Simulation summary

ωB97X-D3(BJ) run on transition state of the gas-phase silylation Cu(iPr-amd) + SiH2Cl2 → Cu(SiHCl2) + HiPr-amd, singlet path; HiPr-amd: N,N'-diisopropylacetamidine, iPr-amd: N,N'-diisopropylacetamidinate finished: magnitude of the imaginary frequency = 1010 cm-1, Cu-Cl distance (additional bond between the two reactants) = 2.21 Å, Cu-Cl Mayer bond order (additional bond between the two reactants) = 0.57, total Hirshfeld charge on the first reactant's atoms = 0.11 e
optB88-vdW//rev-vdW-DF2 run on reaction Ta((CH3)3CN)(N(CH3)2)2(NH2)* → Ta((CH3)3CN)(N(CH3)2)(NH2)* + N(CH3)2* on N-terminated ε-TaN(10-11) (remark: the same calculation in rev-vdW-DF2 missed its lab check) finished: activation barrier from the adsorbed reactant = 0.42 eV
PBE0-D3(BJ)/SMD//B3LYP-D4 run on the aqueous cleavage of the Ge-O bond of Ge(SiH3)3-OH (a cluster model of SiGe) by H3PO4, 3 further explicit waters, etchant at 1 mol/L, an alternative to the lowest path found, associative path (remark: this method missed its lab check; rough, as a constrained structure stands in for a saddle) finished: Gibbs energy barrier at 25 °C (largest rise from the reactants or any minimum reached first) = 50.3 kJ/mol
HSE06 on r2SCAN geometries run on non-crystalline In–Ga–Zn oxide with [In]:[Ga]:[Zn] = 1:4:1, O atom (bonded to 2 Ga and 1 Zn; 3.27 Å from the defect) at an O vacancy (charge 0; the missing O was bonded to 1 In, 2 Ga and 1 Zn; nearest metals Ga at 1.5 Å, Zn at 1.7 Å, Ga at 2.3 Å, In at 2.3 Å and Ga at 3.5 Å) (remark: such values missed their lab check; a learned potential made the glass) finished: quadrupole coupling C_Q of ¹⁷O = 5.52 MHz
r2SCAN+rVV10 run on calcium and tungsten co-doped tetragonal-phase ZrO2 (P42/nmc), at 6.25% and 6.25% of cation sites, respectively, zero stress, one Zr28Ca2W2O64 special quasirandom structure (SQS) (remark: this method missed its lab check) finished: energy relative to the polar Pca21 phase = -7.6 meV per formula unit
HISS run on C replacing Si near the interface between nitrided SiO2 and the 4H-SiC(11-20) substrate, 3.7 Å past interface 1 into 4H-SiC, position bonded to 4 carbon atoms (remark: one site in one model; one charge is only metastable; the same calculation in HSE06 missed its lab check) finished: transition level above valence band of 4H-SiC (-1/-2) = 3.89 eV
DFT-r2SCAN run on orthorhombic Nb5B6 [No. 65], axes labelled so that a is shorter than b (remark: not checked against measurements) finished: product ρλ of resistivity and mean free path (constant mean free path, along a) = 11.6 ×10⁻¹⁶ Ω m², product ρλ of resistivity and mean free path (constant mean free path, along b) = 12.4 ×10⁻¹⁶ Ω m², product ρλ of resistivity and mean free path (constant mean free path, along c) = 13.9 ×10⁻¹⁶ Ω m², product ρλ of resistivity and mean free path (constant mean free path, averaged over directions) = 12.6 ×10⁻¹⁶ Ω m²
LAK on r2SCAN geometries run on In2O3 (Ia-3) doped with antimony to 4.8×10²⁰ cm⁻³ (1.56% of the indium sites), ordered neutral dopants, site CN = 6 (O neighbors), undoped-host lattice (r2SCAN), w/o SOC (remark: not checked against measurements; the Fermi level is uncertain) finished: Fermi level above the conduction band edge = 1.152 eV
DFT-PBEsol run on F GB diffusion in fcc Rh (along the Σ3(111)[1-10] STGB) (remark: the same calculation in r2SCAN missed its lab check) finished: activation energy including any defect formation (along [1-10]) = 2.45 eV, activation energy including any defect formation (along [11-2]) = 2.45 eV, activation energy in the easiest direction minus the bulk's = -0.02 eV, activation energy in the easiest direction minus the bulk's, plus the segregation energy = -0.19 eV
HSE06-D3(BJ) on r2SCAN+rVV10 geometries run on single Si atom on pristine freestanding graphene, saddle-point configuration for penetration (remark: bonds of the sheet break open) finished: size of the largest atomic moment that opposes the main one (in its PAW sphere) = 0.19 μB, size of the largest atomic moment (in its PAW sphere) = 0.36 μB
DFT-r2SCAN run on amorphous In-Zn oxide (In:Zn = 5:1), In atom (bonded to 6 O; 2.78 Å from the defect) at interstitial H (charge -1; as a hydroxyl; nearest metals Zn at 2.5 Å, Zn at 2.7 Å, In at 2.8 Å, In at 2.8 Å and In at 2.9 Å) (remark: such values missed their lab check, which had only other elements; a learned potential made the glass; it may ionize in a larger cell; metals trap two of the electrons, and in HSE06 such forms are almost never as stable as charge +1; the sign means little, as η is near 1) finished: quadrupole coupling C_Q of ¹¹⁵In = -192 MHz, field-gradient asymmetry η = 0.97
transition-state theory on RPBE-D3(0) on r2SCAN+rVV10 geometries run on single Cl atom with free-standing divacancy-containing graphene (remark: not checked against measurements; bonds of the sheet break open; rough, by a factor of ten or more; no tunnelling) finished: log10 of the rate of crossing the barrier through the sheet in s⁻¹ (from where it lands, 25 °C) = -27.9, log10 of the rate of crossing the barrier through the sheet in s⁻¹ (from where it lands, 400 °C) = -5.6
ωB97X-D3(BJ) run on gas-phase ligand exchange Cu(dmap)2 + AlCl3 → Cu(dmap)Cl + Al(dmap)Cl2, dmap: 1-dimethylamino-2-propoxide finished: reaction entropy at 298 K and 1 bar = 22.9 J/(mol K), zero-point contribution to the reaction enthalpy = 4.8 kJ/mol
DD-r2SCAN run on rutile GeO2 [P42/mnm], Ag on Ge's site, net spin 2 μB at charge -1 and 1 μB at charge -2 (remark: such values missed their lab check) finished: relaxation energy (charge -1, from the geometry of charge -2) = 0.97 eV, Huang Rhys factor (charge -1, from the geometry of charge -2) = 14, effective phonon energy (charge -1, along the -1/-2 configuration coordinate) = 61 meV, relaxation energy (charge -2, from the geometry of charge -1) = 0.96 eV, Huang Rhys factor (charge -2, from the geometry of charge -1) = 14, effective phonon energy (charge -2, along the -1/-2 configuration coordinate) = 59 meV
DFT-PBEsol run on alpha-cristobalite SiO2 (101) surface carrying 4.9 × 10¹⁴ single silanols/cm², band of the Si-O stretch of O bonded to Hf and Si (mixed with the Hf-O stretch of O bonded to Hf and Si; the higher in wavenumber of 2 such; one mode per cell) at the reacting site after the step Hf-O-H* + SiMe3(NMe2) → Hf-O-SiMe3* + HNMe2 (earlier: HfCl4 binds at O-H and loses Cl as HCl, then H2O replaces the grafted group's Cl with OH, releasing HCl (three times)), computational cell 1.6 nm² in area (remark: not checked against measurements; another conformer than in r2SCAN+rVV10; a dipole slope is far from the other methods'; the product may have lower forms; rough, from few k-points) finished: infrared intensity (per cell, summed over both in-plane directions) = 230 km/mol
DFT-r2SCAN run on rhombohedral ZnInGaO4 [No. 160], Co substitutional on Zn (CoZn), ordered configuration, +1 charge state, 4 unpaired spins finished: distance from Co to O (the 5th nearest O) = 2.32 Å, stretching force constant between Co and O (the 5th nearest O) = -0.9 eV/Å²
DFT-HSE06 run on monoclinic HfO2 [No. 14], In substitutional on Hf next to a Lu substitutional on Hf (InHf–LuHf), total magnetic moment 1 μB for q = -1 and 0 μB for q = -2, metastable configuration at q = -2 (remark: one charge is never the lowest (negative U); the pair isn't bound at some charges; such energies were too low in their lab check) finished: vertical emission energy if radiative (electron capture at charge -1) = 3.48 eV
LAK on r2SCAN geometries run on amorphous Ga2O3, Ga atom (neighbours O at 1.81, 1.85, 1.91 and 1.92 Å; nearest metal Ga at 2.91 Å; 3.85 Å from the defect) at an O vacancy (charge +2; the missing O was bonded to 3 Ga; nearest metals Ga at 1.9 Å, Ga at 2.4 Å, Ga at 2.7 Å, Ga at 3.0 Å and Ga at 3.2 Å) (remark: such values missed their lab check; a learned potential made the glass) finished: quadrupole coupling C_Q of ⁷¹Ga = 26.8 MHz, field-gradient asymmetry η = 0.57
RPBE ΔSCF on r2SCAN+rVV10 geometries run on uncovered (110) face of molybdenum, C atom (in C10H9Ni; bonded to H, 2 C and Ni; one of 4 alike) of reacted NiCp2 (split into C10H9Ni (on Mo) and H (on Mo)), coverage 0.89 × 10¹⁴ cm⁻² (remark: its lab check passed, but had no case like this; other products may be lower) finished: core-level C 1s binding energy (from the Fermi level, calibrated to one measured line) = 284.13 eV
r2SCAN on r2SCAN+rVV10 geometries run on clean Si(111)-(2×2) adatom–rest-atom surface, reacted HF (split into F (on Si) and H (on Si)), coverage 0.65 × 10¹⁴ cm⁻² (remark: the real surface's full reconstruction is left out; other products may be lower) finished: shift of the vacuum level by the adsorbate (relative to the adsorbate-free surface) = 0.08 eV
PW6B95-D3(BJ)//ωB97X-D3(BJ) run on Cu(dmap)2 + H → Cu(CH3N(CH3)CH2C(CH3)O)(dmap) + H2 abstraction channel in the gas phase, dmap: 1-dimethylamino-2-propoxide (remark: the same calculation in ωB97M-V missed its lab check on transition metals' reaction enthalpies) finished: reaction enthalpy at 298 K = -156.8 kJ/mol
DFT-r2SCAN run on non-crystalline In–Ga–Zn oxide with [In]:[Ga]:[Zn] = 5:1:6, In atom (neighbours O at 2.05, 2.11, 2.12, 2.22 and 2.26 Å; nearest metal Zn at 3.01 Å; 2.66 Å from the defect) at interstitial H (charge +1; as a hydroxyl; nearest metals Ga at 2.6 Å, In at 2.7 Å, In at 2.8 Å, In at 2.9 Å and Zn at 3.3 Å) (remark: such values missed their lab check, which had only other elements; a learned potential made the glass) finished: quadrupole coupling C_Q of ¹¹⁵In = -220 MHz, field-gradient asymmetry η = 0.61
rev-vdW-DF2 run on the reaction CH3CH2I* → C2H5* + I* on Ru(0001) precovered with 2.9 CH2CHCH2 per nm², 1.02 nm² cell (remark: this method missed its lab check on clean surfaces' barriers; the program warned about an electronic state) finished: activation barrier from the adsorbed reactant = 0.22 eV, reverse activation barrier from the separately adsorbed products = 1.83 eV, energy of the transition state less that on the clean surface, both relative to the gas = 0.39 eV
r2SCAN with a full core hole run on amorphous Ga-Zn-O with Ga:Zn = 5:1, O atom (of a hydroxyl; neighbours Zn at 1.98 Å (which has 5 O), Ga at 2.11 Å (5 O), Ga at 2.18 Å (5 O); H at 0.969 Å; 0.97 Å from the defect) at interstitial H (charge +1; as a hydroxyl; nearest metals Ga at 2.4 Å, Zn at 2.4 Å, Ga at 2.6 Å, Ga at 3.1 Å and Ga at 3.2 Å), broadened by 1 eV, energy scale aligned to the experimental peak of ZnO (remark: such values missed their lab check; a learned potential made the glass) finished: onset of the O K-edge absorption (where the cross-section reaches 0.25 Mb) = 533.83 eV, centroid of the O K-edge absorption (over 528 to 548 eV) = 539.59 eV, peak energy of the O K-edge absorption (1st of 2 peaks) = 535.6 eV, peak energy of the O K-edge absorption (2nd of 2 peaks) = 542.5 eV